When PCl5 (tetragonal, P4/n) is measured, the density is 2.12 g/cm³ (X-ray density, X-ray diffraction). We ran r2SCAN+D4 on PCl5 (space group P6_3/mmc, no. 194) and found that its density is 2.16 g cm⁻³ and its energy relative to competing phases is 32 meV atom⁻¹.
We ran r²SCAN on BaRuH8 (space group I422, no. 97) and found that its E_form is -0.33 eV/atom.